According to rVV10, a cadmium atom occupying a tin lattice site (Cd(Sn)) in 1T-tin(IV) sulfide (site fraction 1/9) has an energy of substitution of 1.58 eV.
At the DFT (PBEsol) level, a sulfur atom occupying a selenium lattice site (S(Se)) (site 2 of 2) in Pb2 Se1 Te1 in P2/m, No. 10 (site fraction 1/6) shows an energy of substitution of 0.08 eV.
According to DFT (LDA), a manganese atom occupying a copper lattice site (Mn(Cu)) in Cu2 O1 Ti3 in P4_132, No. 213 (site fraction 1/8) (remark: doubtful: it includes the strain energy of another functional's geometry) has an energy of substitution of 0.80 eV.
According to vdW-DF-cx, the chromium dibromide(0 0 1) surface in P4_2/mnm, No. 136 (d_slab = 3.7 Å) has an ionization potential of 5.23 eV.
At the DFT (r2SCAN) level, a (001) film of LaCuIn2 (about 11 Å thick (on the ordered crystal's own axes), with Al for the outermost In) shows a DOS within ~0.2 eV of E_F of 0.662 states/eV per atom.
According to DFT (r2SCAN), neutral interstitial oxygen (O(i)) in La4 S1 Se1 Te2 in P2/m, No. 10 (32-atom supercell, elemental reference states) has an E_f of -4.69 eV.
According to hybrid DFT (HSE06), the Au1 Ba1 Bi1 Se3(0 1 0) surface in P2_1/m, No. 11 (d_slab = 4.2 Å) (remark: doubtful: the cells may differ in a second way, such as a distortion that only some of them made, so their differences needn't come from the stated change) has a calculated band gap of 2.11 eV.
According to DFT (PBEsol), Co1 Fe1 Ge2 Sc1 in I-4m2, No. 119 has a compression modulus of 152 GPa.
According to DFT (r2SCAN), CoSi4 in P3121 has a cell length a of 5.713 Å and a lattice parameter c of 7.244 Å.
At the HSE03 level, cobalt distannide in I4/mcm, No. 140 shows a DOS within ~0.4 eV of E_F of 0.352 states/eV per atom.
At the DFT (r2SCAN) level, lithium tetraselenophosphate in Pmn2_1, No. 31 shows a G_H of 11.33 GPa, a Hill-averaged Young's modulus of 29.92 GPa, a Poisson's ratio from the Hill-averaged bulk and shear moduli of 0.321, a polycrystalline longitudinal elastic wave velocity v_l of 3.610 km/s, an isotropic aggregate V_S of 1.855 km/s and a Debye temperature from elastic wave velocities of 216.9 K.
At the DFT (r2SCAN) level, the In1 Ti3(1 1 1) surface in Pm-3m, No. 221 (d_slab = 9.5 Å) shows a surface energy per unit area of 1.75 J/m2.
According to TM, the (100) surface of Fe2PtNi in I-4m2 (7.3 Å film) has a DOS within ~0.2 eV of E_F of 0.835 states/eV per atom, a spin polarization around the Fermi energy of -56.15 % and a max. atomic spin moment m_s of 3.031 Bohr magnetons.
At the rMS-RPBEl level, SrAgAl5Ga in P4mm shows a DOS within ~0.4 eV of E_F of 0.268 states/eV per atom and an excess enthalpy over a mechanical mixture of P4/mmm SrAgAl6 and P4/mmm SrAgGa6 of -31.30 meV atom⁻¹.
At the DFT (r2SCAN) level, a neutral selenium monovacancy (V(Se)) (site 3 of 4) in a sheet of Nb3 Se8 W1 (36 atoms per supercell) shows a DOS within ~0.4 eV of E_F of 0.390 states/eV per atom.
At the vdW-DF-cx level, the Ba5 Ca1(1 1 0) surface in P4/mmm, No. 123 (d_slab = 10.3 Å) (remark: doubtful: it includes the strain energy of another functional's geometry) shows a surface energy per unit area of 0.57 J/m2.
According to SG4, a nickel atom occupying a cobalt lattice site (Ni(Co)) in Co1 Cu1 Pd1 Sn1 in P3m1, No. 156 (site fraction 1/9) has a DOS within ~0.4 eV of E_F of 0.977 states/eV per atom.
At the DFT (PBEsol) level, Ni4 Pd4 Pt1 in I4/mmm, No. 139 shows an isotropic aggregate V_S of 2.567 km/s and a Debye temperature from elastic wave velocities of 365.4 K.
At the DFT (LDA) level, Al2 Ga1 Pb1 Pt12 in I4/mmm, No. 139 (remark: doubtful: it includes the strain energy of another functional's geometry) shows a formation enthalpy of -0.47 eV per atom.
According to DFT (PBEsol), the La2 Sr1(10-11) surface in P-3m1, No. 164 (d_slab = 9.3 Å) has an electron work function of 2.79 eV.
According to vdW-DF3-opt1, the (001) surface of Rh4Pd in Immm (20.2 Å film) has a DOS within ~0.2 eV of E_F of 1.725 states/eV per atom.
At the EAM (force field) level, Co1 Pd1 Pt2 in P4/mmm, No. 123 shows an average volume per atom of 13.8 A^3/atom.
At the DFT (r2SCAN) level, the Au2 Cu1 Sn4(1 1 0) surface in C2/m, No. 12 (d_slab = 7.7 Å) shows a mean nearest-neighbour (NN) spacing of 2.680 Å, a separation of the film's two opposite outermost atomic planes of 6.050 Å and a shortest interatomic contact of 2.613 Å.
According to GAM, the H4 Ni1 Rb2(1 0 0) surface in I4/mmm, No. 139 (d_slab = 14.6 Å) has an EA of 2.04 eV.